How well do first-principles methods describe LuSi (Cmcm)?

Band gap
- experiment: 0 eV (metallic, no gap)
- calculated, LDA: 0.00 eV
- calculated, MS-B86bl: 0.00 eV
- calculated, OFR2: 0.00 eV
- calculated, vdW-DF2: 0.00 eV
- calculated, HSE12s+SOC: 0.00 eV
- calculated, r2SCAN+D4: 0.00 eV
- calculated, r²SCAN: 0.00 eV
- calculated, WC: 0.00 eV
- calculated, LAK: 0.00 eV
- calculated, optB88-vdW: 0.00 eV
- calculated, HSE06: 0.00 eV
- calculated, LDA (VWN): 0.00 eV
- calculated, PBEsol: 0.00 eV
- calculated, PBE: 0.00 eV

Resistivity at 300 K
- experiment: 77 μΩ cm (298 K)
- calculated, r²SCAN: 19.04 μΩ cm
- calculated, PBEsol: 18.57 μΩ cm

Density
- experiment: 8.461 g/cm³ (X-ray)
- calculated, r²SCAN: 8.5 g/cm³
- calculated, LDA: 8.97 g/cm³
- calculated, PBE: 8.42 g/cm³